DFT results

We ran GGA-PBEsol on the A-type step on the (111) surface of nickel disilicide (fluorite structure, unreconstructed, terrace ending in a whole Si-Ni-Si layer, one layer high, from the vicinal (223) surface with terraces 15.4 Å wide, third lowest-energy edge termination in PBEsol at midway chemical potentials, whose least coordinated atom is Ni with 4 neighbours, with 1 fewer Si atom per period than the crystal and its terraces would have, mean over the Ni atoms with 7 neighbours within 2.80 Å) and found that its outward displacement from the bulk site (normal to the vicinal surface) is -0.05 Å, its mean change in its bond lengths from the bulk is -1.1 % and its centre of its occupied d states (relative to the Fermi level) is -3.34 eV.

We ran optB88-vdW//r2SCAN+rVV10 on the reaction Ru(tmm)(CO)3 → C7H5O3Ru* + H* (by C-H scission; Ru(tmm)(CO)3 = tricarbonyl(trimethylenemethane)ruthenium) on clean platinum (111) surface (supercell area of 1.07 nm²) (remark: r2SCAN+rVV10 missed its lab check on barriers; its electronic state is in doubt) and found that its transition-state energy (relative to the separated reactants) is -2.21 eV.

We ran rev-vdW-DF2 on beta-diniobium nitride (remark: not checked against measurements) and found that its harmonic free energy of formation at 200 °C (from solid Nb and N2 gas at 1 bar) is -0.859 eV/atom, its harmonic free energy of formation at 300 °C (from solid Nb and N2 gas at 1 bar) is -0.823 eV/atom and its harmonic free energy of formation at 400 °C (from solid Nb and N2 gas at 1 bar) is -0.787 eV/atom.

We ran r2SCAN on r2SCAN+rVV10 geometries on a Zr atom (bonded to 4 Cl, and to 2 N of the surface) of intact adsorbed ZrCl4 on bare (10-10) face of AlN (surface concentration Γ = 1.08 nm⁻²) and found that its Bader charge of Zr (ground state) is 2.33 e.

When the reaction N-[C4H8O]* + HfI4 → N-HfI3* + [C4H8O]I* at a full inhibitor layer of butanal (bound by butanal → C4H8O*; 0.9 per nm²) on amorphous Si3N4 with surface densities of 4.3 NH2 and 4.3 NH per nm² (surface cell area 1.16 nm², p = 10 Pa) is calculated with transition-state theory on HSE06-D3(BJ)//r2SCAN+rVV10 (remark: not checked against measurements; an unconfirmed saddle; its edge-sharing tetrahedra may be unusually reactive; one patch of a glass that a learned potential made; the slab has a lower form; with estimated vibrations), the log10 of the rate constant of the reaction from the adsorbed state in s⁻¹ (250 °C) is 0.5.

We ran LDA on polar orthorhombic (Pca21) HfO2 with Si on 6.25% of the cation sites ((001) film at 0% biaxial strain, one quasi-random Hf30Si2O64 cell, single domain, axis 1 the long one and 3 along the polarization as counted from fluorite) (remark: not checked against measurements) and found that its piezoelectric constant d33,f of a clamped film (along its normal) is -4.49 pm/V.

We ran LAK on r2SCAN geometries on an O atom (bonded to 1 Ga and 2 Zn; 3.32 Å from the defect) at an O vacancy (charge +2; the missing O was bonded to 1 Ga and 2 Zn; nearest metals Zn at 2.0 Å, Ga at 2.1 Å, Zn at 2.3 Å, In at 3.5 Å and Ga at 3.6 Å) in amorphous InGaZnO_x (In/Ga/Zn molar ratio 4/2/3) (remark: such values missed their lab check; a learned potential made the glass) and found that its quadrupole coupling C_Q of ¹⁷O is 5.61 MHz.

When the reaction Si-O + H2O → Si-OH + H-O of one molecule with one Si-O bond in Si32P4O74 supercell representing PSG with Si/P = 8 (single typical site: bond length 1.6 Å, Si under attack with 4 O neighbors, departing O with 2 Si neighbors and a bond angle of 161°) is calculated with PBE0-D3(BJ) on r2SCAN+rVV10 geometries (remark: barely checked against measurements; the glass is a bond-switching model; probably about 0.2 eV too low, to judge by coupled cluster on molecules), the transition-state energy (relative to the free gas and the empty glass) is 1.46 eV and the activation barrier (from the molecule's lowest state beside the bond) is 1.81 eV.

We ran transition-state theory on rev-vdW-DF2//r2SCAN+rVV10 on the reaction RuCpEt(CO)2 → Ru(C5H5)Et(CO)* + CO (RuCpEt(CO)2 = dicarbonyl(cyclopentadienyl)(ethyl)ruthenium) on amorphous TiO2 with 4.1 OH per nm² (1.46 nm² cell, gas at 10 Pa) (remark: this method missed its lab check on sticking probabilities; one patch of a glass that a learned potential made; with estimated vibrations) and found that its log10 of the net rate per site in s⁻¹, ignoring competing reactions (150 °C) is -16.7, its log10 of the net rate per site in s⁻¹, ignoring competing reactions (250 °C) is -13.8, its log10 of the net rate per site in s⁻¹, ignoring competing reactions (350 °C) is -11.8 and its log10 of the net rate per site in s⁻¹, ignoring competing reactions (450 °C) is -10.3.

We ran RPBE on r2SCAN geometries on Ta-site Re in amorphous Ta2N (sample mean, one value per site) (remark: not checked against measurements; a learned potential made the glass; sites were chosen for an easy hop of the host's atom) and found that its binding energy to a neighbouring Ta vacancy (positive if they attract) is -0.12 eV, its barrier to hop into a neighbouring Ta vacancy is 0.48 eV and its activation energy of the vacancy hop relative to Ta's own (barrier difference less binding) is -0.06 eV.

We ran GGA-PBEsol on a free-standing 0.78 nm diameter [100] nanowire of CoAl (Pm-3m) (12 atoms per repeat, as Al6Co6) and found that its density of states at the Fermi level is 0.654 states/(eV atom).

We ran r2SCAN with semicore states on an O atom (bonded to 1 In and 2 Ga at 1.84 to 2.18 Å) in InGaZnO4 in a low-density amorphous state at 4.75 g/cm³ (quenched, defect-free, sample ID 2) (remark: such values missed their lab check; a learned potential made the glass) and found that its quadrupole coupling C_Q of ¹⁷O is 4.10 MHz.

When Ti on Ru's site in Ru (P63/mmc) (96-site supercell) is calculated with r²SCAN, the Bader charge of Ti is 1.43 e, the shortest Ti-Ru distance is 2.66 Å, the displacement of Ti off the lattice site is 0.00 Å, the coordination number of Ti is 12, the relaxation volume is 1.8 Å³ and the lowest principal value of the elastic dipole tensor is 3.2 eV.

When gaseous GeCl3(acac) (name: (acetylacetonato)trichlorogermane) is calculated with ωB97M-V//ωB97X-D3(BJ) (remark: not checked against measurements), the vertical ionization energy is 9.71 eV, the adiabatic ionization energy (the cation is rearranged) is 8.91 eV, the vertical electron affinity is 0.84 eV, the adiabatic electron affinity is 1.43 eV and the anion vertical detachment energy is 1.90 eV.

When an O vacancy (charge +1; the missing O was bonded to 2 Ga and 1 Zn; nearest metals Ga at 1.9 Å, Zn at 2.3 Å, Ga at 2.4 Å, Ga at 2.9 Å and Ga at 3.3 Å) in amorphous Ga-Zn oxide (Ga:Zn = 2:1) is calculated with r²SCAN (remark: not checked against measurements; a learned potential made the glass; this form is never the stable one in HSE06), the standard deviation of the whole ESR pattern from In, Ga and H hyperfine splittings is 103.1 mT, the standard deviation of the whole ESR pattern from In, Ga and H hyperfine splittings (without the nucleus that adds most) is 3.0 mT and the participation ratio of the spin (as a share of a cell of about 170 atoms) is 0.027.

We ran ωB97M-V//ωB97X-D3(BJ) on the abstraction ZrCl4(g) + SiCl3(g) → ZrCl3(g) + SiCl4(g) and found that its Eckart tunneling factor at the highest transition state (100 °C) is 1, its Eckart tunneling factor at the highest transition state (200 °C) is 1, its Eckart tunneling factor at the highest transition state (300 °C) is 1 and its Eckart tunneling factor at the highest transition state (400 °C) is 1.

We ran scalar-relativistic PBE0 on an isolated system of two neutral magnesium atoms (lowest state found, referenced to the free atoms) (remark: not checked against measurements) and found that its interaction energy (0.35 Å apart) is 971.1 eV, its interaction energy (0.4 Å apart) is 696.9 eV, its interaction energy (0.45 Å apart) is 520.0 eV, its interaction energy (0.5 Å apart) is 403.4 eV, its interaction energy (0.6 Å apart) is 266.8 eV and its interaction energy (0.7 Å apart) is 162.3 eV.

When a P_Si center in 3C-silicon carbide (F-43m, #216) is calculated with DD-RSH-CAM (remark: a further charge may be stable; this method missed its lab check), the highest stable charge is 1 e and the lowest stable charge is 0.00 e.

We ran HSE06 + Boltzmann transport with a constant relaxation time on D019 WIr3 (P63/mmc) (r2SCAN structure) (remark: the same calculation in r2SCAN missed its lab check on Hall coefficients for a constant mean free path; a component's sign depends on the scattering that is assumed) and found that its ordinary weak-field Hall coefficient at 295 K (negative if electron-like) (field along a) is 0.208 ×10⁻¹⁰ m³/C, its ordinary weak-field Hall coefficient at 295 K (negative if electron-like) (field along c) is 4.41 ×10⁻¹⁰ m³/C and its ordinary weak-field Hall coefficient at 295 K (negative if electron-like) (averaged over directions) is 1.61 ×10⁻¹⁰ m³/C.

We ran RPBE on r2SCAN+rVV10 geometries on one Mn atom on free-standing monolayer 1H-WSe2 with one W vacancy (remark: not checked against measurements; leaving the opening costs more) and found that its barrier to pass through the sheet from its deepest site is 0.18 eV.

We ran r²SCAN on Cu in place of Ru at the RuAl(110) / TiN(111) (Ti-terminated) coincidence interface (minimum-energy site, areal solute density 1/1.64 nm⁻², commensurate 13:21 surface cells, θ = 11.3°, ε(TiN) = 1.7%, -1.2%) (remark: an idealized interface, with no sites tried inside the TiN) and found that its shortest Cu-Al distance from the solute is 2.56 Å, its shortest Cu-Ru distance from the solute is 2.83 Å, its Bader charge of the Cu solute is -0.74 e and its Voronoi volume of the Cu solute is 13.7 Å³.

We ran RPBE on Cl_Si substitutional defect at the coincidence-site interface of B20-type CoSi(001) and Ti-terminated TiN(111) (solute coverage 1 atom per 1.15 nm², 6:15 coincidence cell, 0° rotation, TiN strained 1.5% and -2.4%) (remark: the same calculation in r2SCAN missed its lab check; an idealized interface, with no sites tried inside the TiN; the interface was relaxed in a higher electronic state; the conductor would break within itself first) and found that its Rice-Wang change in the work of separation per solute atom (negative if embrittling) (solute on the TiN fracture surface) is -3.57 eV.

We ran r²SCAN on a Zn atom (bonded to 4 O; 3.81 Å from the defect) at interstitial H (charge -1; as a hydroxyl; nearest metals Zn at 2.6 Å, In at 2.7 Å, In at 2.8 Å, In at 3.0 Å and Ga at 3.2 Å) in amorphous In-Ga-Zn oxide (In:Ga:Zn = 2:2:1) (remark: such values missed their lab check; a learned potential made the glass; metals trap two of the electrons, and in HSE06 such forms are almost never as stable as charge +1; includes a lasting rearrangement of the glass; the sign means little, as η is near 1) and found that its quadrupole coupling C_Q of ⁶⁷Zn is 10.1 MHz and its field-gradient asymmetry η is 0.97.

When gaseous NH2 (name: amino radical) is calculated with binary-encounter-Bethe (BEB) theory on Hartree-Fock orbitals with an ωB97M-V threshold (remark: not checked against measurements), the total electron-impact ionization cross section at 15 eV is 0.160 Å², the total electron-impact ionization cross section at 20 eV is 0.653 Å², the total electron-impact ionization cross section at 30 eV is 1.46 Å², the total electron-impact ionization cross section at 50 eV is 2.23 Å², the total electron-impact ionization cross section at 70 eV is 2.46 Å² and the total electron-impact ionization cross section at 100 eV is 2.46 Å².